DFT results

Within AM05, the (100) facet of tetragonal La2Bi (#139) (thickness t = 6.9 Å) is found to have a density of states within about 0.2 eV of the Fermi energy of 1.568 states/eV per atom.

Within DFT (PBE), RuFe2 (Fmmm) is found to have a density of states within about 0.2 eV of the Fermi energy of 1.049 states/eV per atom, an average band velocity magnitude at EF of 3.318 10⁵ m/s, a spin polarization ratio near the Fermi energy of 18.95 % and a highest spin moment of any atom of 2.649 μ_B.